Simulation summary

At the r2SCAN+rVV10 level, antipolar orthorhombic (Pbca) HfO2 with Sc on 6.25% of the cation sites and compensating vacancies on 1.56% of the O sites (clamped to the polar phase's (111) plane at -3% biaxial strain, in its own lowest orientation, one quasi-random Hf30Sc2O63 cell) shows a Q_Bader(Sc), mean of 2.10 e, a Q_Bader(Hf), mean of 2.72 e and a Q_Bader(O), mean of -1.36 e.